Crystal, Space group, System, Method, Remark, Result
In₂Y₃Sr (110) surface, "Pmc2₁, no. 26", film thickness 9.3 Å, r2SCAN, -, electronic DOS in a window of about ±0.2 eV centered on the Fermi energy 0.859 states/eV per atom
CuRbFCl₂ (100) surface, "I4/mcm, no. 140", film thickness 10.9 Å, HSE12s, "doubtful: the k-mesh, or the interpolation on it, may be too coarse", electronic DOS in a window of about ±0.2 eV centered on the Fermi energy 0.182 states/eV per atom
NiPdF₂, "R3̄m, no. 166", -, r²SCAN-L, -, electronic DOS in a window of about ±0.2 eV centered on the Fermi energy 0.778 states/eV per atom; Fermi-surface average of vF 1.885 10⁵ m/s; DOS spin polarization near EF -14.16 %; largest atomic spin magnetic moment 1.508 Bohr magnetons
VCo, "Pm3̄m, no. 221", -, N12, -, electronic DOS in a window of about ±0.2 eV centered on the Fermi energy 1.133 states/eV per atom; Fermi-surface average of vF 2.580 10⁵ m/s; DOS spin polarization near EF 62.79 %; largest atomic spin magnetic moment 1.170 Bohr magnetons
Nb₃Ti (110) surface, "Fm3̄m, no. 225", film thickness 13.8 Å, PBEsol, -, electronic DOS in a window of about ±0.2 eV centered on the Fermi energy 1.586 states/eV per atom
Mg8PdAu2, Immm, "(001) surface, 18.7 Å film", r²SCAN+SOC, -, electronic DOS in a window of about ±0.2 eV centered on the Fermi energy 0.380 states/eV per atom
ScGe₂ (100) surface, "Cmcm, no. 63", film thickness 7.7 Å, HISS, -, electronic DOS in a window of about ±0.2 eV centered on the Fermi energy 0.450 states/eV per atom
SnCu₂In₂ (001) surface, "C2/c, no. 15", film thickness 5.7 Å, PBEsol, -, electronic DOS in a window of about ±0.2 eV centered on the Fermi energy 0.427 states/eV per atom
Sc4InGaN2, P-6m2, -, BEEF-vdW, -, electronic DOS in a window of about ±0.2 eV centered on the Fermi energy 0.539 states/eV per atom
GaMg₃ (311) surface, "Pm3̄m, no. 221", film thickness 11.7 Å, LDA, -, electronic DOS in a window of about ±0.2 eV centered on the Fermi energy 0.406 states/eV per atom
NiYSiN, -, "film with its surfaces parallel to the (100) planes, thickness ≈ 7 Å, indices referred to the ordered cell, Cu substituted for the outermost Ni", HSE06, -, electronic DOS in a window of about ±0.2 eV centered on the Fermi energy 0.250 states/eV per atom; DOS spin polarization near EF -11.92 %; largest atomic spin magnetic moment 0.054 Bohr magnetons
PdNi4, C2/m, -, PBEsol, -, electronic DOS in a window of about ±0.2 eV centered on the Fermi energy 1.656 states/eV per atom; DOS spin polarization near EF -80.15 %; largest atomic spin magnetic moment 0.673 Bohr magnetons
Pt₂IrMo₃ (100) surface, "P2/m, no. 10", film thickness 14.6 Å, LDA, -, electronic DOS in a window of about ±0.2 eV centered on the Fermi energy 0.737 states/eV per atom
InTiHf₃ (001) surface, "Cmcm, no. 63", film thickness 8.7 Å, HISS, -, electronic DOS in a window of about ±0.2 eV centered on the Fermi energy 0.723 states/eV per atom
Na (111) surface, "Im3̄m, no. 229", film thickness 9.6 Å, r²SCAN+D3(BJ), -, electronic DOS in a window of about ±0.2 eV centered on the Fermi energy 0.529 states/eV per atom
Al₄Zn₄Ag₃ (100) surface, "P1̄, no. 2", film thickness 4.7 Å, HSEsol, -, electronic DOS in a window of about ±0.2 eV centered on the Fermi energy 0.277 states/eV per atom
Mg3RhAl3Si2, P-62m, "(10-10) surface, 5.8 Å film", r2SCAN, -, electronic DOS in a window of about ±0.2 eV centered on the Fermi energy 0.497 states/eV per atom
MnFe2Co3, Cmmm, -, HSE06, -, electronic DOS in a window of about ±0.2 eV centered on the Fermi energy 0.359 states/eV per atom; DOS spin polarization near EF -38.15 %; largest atomic spin magnetic moment 3.593 Bohr magnetons
Zn₄Pd₅Sc (110) surface, "P4/mmm, no. 123", film thickness 9.0 Å, PBEsol, -, electronic DOS in a window of about ±0.2 eV centered on the Fermi energy 0.332 states/eV per atom
ScMn2Al5, I4/mmm, "(100) surface, 3.9 Å film", r2SCAN, doubtful, electronic DOS in a window of about ±0.2 eV centered on the Fermi energy 0.547 states/eV per atom
Sn₂Ca₂AsP, -, "film with its surfaces parallel to the (110) planes, slab thickness of about 12 Å", PBEsol, -, electronic DOS in a window of about ±0.2 eV centered on the Fermi energy 0.283 states/eV per atom
Nb4SiBi2, -, "(100) film, about 10 Å thick (on the ordered crystal's own axes), with Ta for the outermost Nb", HSE06, -, electronic DOS in a window of about ±0.2 eV centered on the Fermi energy 0.395 states/eV per atom
ScAu5, P-62m, "(10-10) surface, 4.3 Å film", HSE06, doubtful, electronic DOS in a window of about ±0.2 eV centered on the Fermi energy 0.481 states/eV per atom
BaZn2Si2, I4/mmm, -, HSE06, -, electronic DOS in a window of about ±0.2 eV centered on the Fermi energy 0.147 states/eV per atom
CrW₂TiN₂ (110) surface, "P4mm, no. 99", film thickness 6.3 Å, PBEsol, -, electronic DOS in a window of about ±0.2 eV centered on the Fermi energy 0.638 states/eV per atom
ZrAsS (100) surface, "Immm, no. 71", film thickness 3.6 Å, r2SCAN, -, electronic DOS in a window of about ±0.2 eV centered on the Fermi energy 0.130 states/eV per atom
CaNiAl, Pbcm, "(010) surface, 15.0 Å film", PBEsol, -, electronic DOS in a window of about ±0.2 eV centered on the Fermi energy 0.569 states/eV per atom
Eu₂O₂S (112̄0) surface, "P3̄m1, no. 164", film thickness 3.8 Å, r2SCAN, "doubtful: the average over energy may be far from the value at the Fermi level itself, and can even change the other way", electronic DOS in a window of about ±0.2 eV centered on the Fermi energy 0.701 states/eV per atom
Rh₂LaSi₂ (100) surface, "I4/mmm, no. 139", film thickness 8.2 Å, N12, -, electronic DOS in a window of about ±0.2 eV centered on the Fermi energy 0.507 states/eV per atom
ZnHf₃O (110) surface, "Cmcm, no. 63", film thickness 9.6 Å, r2SCAN, -, electronic DOS in a window of about ±0.2 eV centered on the Fermi energy 0.846 states/eV per atom
Y3PdCu2, P4/mmm, "(110) surface, 9.7 Å film", WC, -, electronic DOS in a window of about ±0.2 eV centered on the Fermi energy 0.858 states/eV per atom
ZnRhZrMg (110) surface, "F4̄3m, no. 216", film thickness 9.1 Å, PBEsol, -, electronic DOS in a window of about ±0.2 eV centered on the Fermi energy 0.775 states/eV per atom